Q: What does SevenNet-0 (machine-learned potential) give for the AgO2Tl(10-10) surface (R-3m) (9.9 Å thick film)?
A: The specific surface energy is 0.7 J/m².

Q: What does PET-OMat-S (machine-learned potential) give for the CoGaNbRh(110) surface (F-43m) (6.4 Å thick film)?
A: The specific surface energy is 1.7 J/m².

Q: What does r2SCAN give for the (110) surface of Pd5Ag3 (Fmmm) (6.8 Å film)?
A: The specific surface energy is 1.3 J/m².

Q: What does LDA give for the MgPd2(100) surface (Pnma) (10.9 Å thick film) (remark: doubtful: it includes the strain energy of another functional's geometry)?
A: The specific surface energy is 1.8 J/m².

Q: What does PBEsol give for the Ag3Au8(100) surface (C2/m) (4.4 Å thick film)?
A: The specific surface energy is 1.3 J/m².

Task: estimate the HSE06 result for the MnNb4Ta3(110) surface (P4/mmm) (11.3 Å thick film) (remark: doubtful: it includes the strain energy of another functional's geometry).
Answer: specific surface energy 2.5 J/m²

Task: estimate the optPBE-vdW result for the Hf4MgZn5(110) surface (P4/mmm) (4.6 Å thick film) (remark: doubtful: it includes the strain energy of another functional's geometry).
Answer: specific surface energy 1.5 J/m²

Task: estimate the r2SCAN result for the AgInSn(110) surface (F-43m) (9.3 Å thick film).
Answer: specific surface energy 0.5 J/m²

Task: estimate the HSE06 result for the AlAsIn4P4(100) surface (I-4m2) (8.3 Å thick film) (remark: doubtful: it includes the strain energy of another functional's geometry).
Answer: specific surface energy 0.7 J/m²

Q: What does PET-OMat-S (machine-learned potential) give for the Se8SiV4(001) surface (F-43m) (5.0 Å thick film)?
A: The specific surface energy is 0.2 J/m².

Q: What does MACE-MPA-0 (machine-learned potential) give for the Ni3Ta2(110) surface (P4/nmm) (6.6 Å thick film)?
A: The specific surface energy is 2.0 J/m².

Q: What does r2SCAN give for the (10-10) surface of Ti3Rh4Au (R-3m) (6.3 Å film)?
A: The specific surface energy is 2.1 J/m².